We ran PBEsol on r2SCAN geometries on vacancy-assisted ruthenium migration in ditantalum nitride (Ta2N) [No. 162] (occupying the Ta lattice site, associated with a missing Ta atom) (remark: not checked against measurements) and found that its solute–vacancy binding energy (positive = attractive) is 0.57 eV.
When the reaction MoO2I2(g) + 2/9 (CH3)3CNH2(g) → Mo(s) + 8/9 CO2(g) + 1/9 N2(g) + 2/9 H2O(g) + 2 HI(g) is calculated with r2SCAN+rVV10//rev-vdW-DF2 (remark: this method missed its lab check, putting depositions too far uphill), the reaction energy without zero-point or thermal corrections is 2.05 eV, the free energy of reaction, ΔGr, at 200 °C and a partial pressure of 1 bar for each gas is 0.59 eV, the free energy of reaction, ΔGr, at 300 °C and a partial pressure of 1 bar for each gas is 0.34 eV and the free energy of reaction, ΔGr, at 400 °C and a partial pressure of 1 bar for each gas is 0.09 eV.